First-principles data

Ac3C4 [Cmmm], (100)-oriented surface / r2SCAN / work function: 2.82 eV
MnAg2 [Immm] / r2SCAN (remark: the magnetic order is undecided) / net moment: 1.42 μB/atom
PaSn4 [P4/mmm] / PBEsol / logarithmic mean energy of the phonons that couple: 10.8 meV / product of λ and the phonons' mean square energy: 50 meV²
LiHg2InS4 [I-42m], (001) surface / r2SCAN / ionization energy: 6.17 eV
ZnHfN2 [P3m1], temperature: 300 / r2SCAN / lattice thermal conductivity in its best direction at 300 K by the Boltzmann equation in r2SCAN: 9.12 W/(m K) / mean lattice thermal conductivity with one isotope of each element at 300 K by the Boltzmann equation in r2SCAN: 8.76 W/(m K) / share of the heat-carrying phonons' scattering that is by four-phonon collisions at 300 K by the Boltzmann equation in r2SCAN: 9.3 % / free path beyond which half of the heat is carried at 300 K by the Boltzmann equation in r2SCAN: 34.7 nm / lattice thermal conductivity along a at 300 K by the Boltzmann equation in r2SCAN: 9.12 W/(m K) / lattice thermal conductivity along b at 300 K by the Boltzmann equation in r2SCAN: 9.12 W/(m K)
MgHgSi [F-43m], (111)-oriented surface / r2SCAN / surface energy: 0.48 J/m2
Ba2BiTaO6 [R-3] / r2SCAN / net moment: 0.00 μB/atom
Cu3MoO6 [Pa-3], temperature: 300 / Boltzmann equation in r2SCAN+U (remark: without scattering by spins) / mean lattice thermal conductivity at 300 K by the Boltzmann equation in r2SCAN+U: 1.56 W/(m K) / lattice thermal conductivity in its worst direction at 300 K by the Boltzmann equation in r2SCAN+U: 1.56 W/(m K) / ratio of the best direction's lattice thermal conductivity to the worst's at 300 K by the Boltzmann equation in r2SCAN+U: 1.00
Na2AuAs [Cmcm], temperature: 600, bands: hse06, carriers: electrons, doping: 19 / r2SCAN's bands fitted to HSE06's (with spin-orbit coupling) / band gap of the bands used, in HSE06 with spin-orbit coupling: 0.59 eV
calcite-type TiBO3 [R-3c] / r2SCAN / bulk modulus: 192 GPa
NbSbO5 [C2], temperature: 300 / Boltzmann equation in PET-MAD, on a structure that the potential relaxed and DFT didn't / mean lattice thermal conductivity at 300 K by the Boltzmann equation in a learned potential: 10.67 W/(m K) / lattice thermal conductivity in its best direction at 300 K by the Boltzmann equation in a learned potential: 12.62 W/(m K) / lattice thermal conductivity in its worst direction at 300 K by the Boltzmann equation in a learned potential: 8.33 W/(m K) / ratio of the best direction's lattice thermal conductivity to the worst's at 300 K by the Boltzmann equation in a learned potential: 1.52 / mean lattice thermal conductivity with one isotope of each element at 300 K by the Boltzmann equation in a learned potential: 10.69 W/(m K) / mean width of the phonons, as a share of their frequency, at 300 K by the Boltzmann equation in a learned potential: 1.30 %
ordered Mg0.25Cd0.5Zn0.25Sb [Pc], temperature: 600, bands: hse06, carriers: holes, doping: 19 / AMSET without the carriers' screening of phonons (r2SCAN's bands fitted to HSE06's, with spin-orbit coupling) / mobility of holes at 600 K by AMSET: 88 cm²/(V s) / mobility of holes at 600 K by AMSET along the second-best axis: 53 cm²/(V s) / share of polar phonons in the pure crystal's scattering of holes at 600 K: 97 % / rate at which polar phonons scatter holes in the pure crystal at 600 K: 52.2 per ps / mobility with 10¹⁹ holes per cm³ at 600 K by AMSET: 79 cm²/(V s) / conductivity with 10¹⁹ holes per cm³ at 600 K by AMSET: 126 S/cm
Na2SbAsSe4 [C2] / HSE06 / computed least direct gap: 1.15 eV
La2Cu2In [P4/mbm] / linear response in r2SCAN / electron-phonon coupling λ: 0.70
Ag3Mg2O3 [R-3m] / r2SCAN / volume: 12.1 Å³/atom
CoNi3 [P-6m2] / r2SCAN / shear modulus: 97 GPa / Young's modulus: 253 GPa
Hf2O [P-3m1], (01-11)-oriented surface / PBEsol / work function: 3.35 eV
Hf3Ir4Al [P4/mmm] / r2SCAN, quasi-harmonic to first order / mean linear thermal expansion at 300 K by r2SCAN: 7.5 10⁻⁶/K / mean linear thermal expansion from 300 to 1000 K by r2SCAN: 7.7 10⁻⁶/K / mean Grüneisen parameter at 300 K by r2SCAN: 2.10 / thermal pressure coefficient at 300 K by r2SCAN: 5.11 MPa/K
IrSbAs [P21/c] / r2SCAN+rVV10 / computed least direct gap: 0.74 eV
Li2PtAs [F-43m] / r2SCAN / density: 8.62 g/cm³ / energy above competing phases: 55 meV/atom / cohesive energy: 3.63 eV/atom / states at Fermi level: 0.33 per eV per atom
Ba2WO5 [Cmc21] / r2SCAN / bulk modulus: 56 GPa
BaHgS2 [C2/m] / PBEsol / energy of formation: -1.14 eV/atom
Ge6W8Mo3As6Te5Se2S15 [P3] / r2SCAN+rVV10 / energy of formation: -0.54 eV/atom
La3Sc2P3O6N6 [Ia-3], temperature: 300 / Boltzmann equation in PET-MAD, on a structure that the potential relaxed and DFT didn't / mean lattice thermal conductivity at 300 K by the Boltzmann equation in a learned potential: 4.98 W/(m K) / lattice thermal conductivity in its best direction at 300 K by the Boltzmann equation in a learned potential: 4.98 W/(m K) / lattice thermal conductivity in its worst direction at 300 K by the Boltzmann equation in a learned potential: 4.98 W/(m K) / ratio of the best direction's lattice thermal conductivity to the worst's at 300 K by the Boltzmann equation in a learned potential: 1.00 / mean lattice thermal conductivity with one isotope of each element at 300 K by the Boltzmann equation in a learned potential: 4.98 W/(m K) / mean width of the phonons, as a share of their frequency, at 300 K by the Boltzmann equation in a learned potential: 1.15 %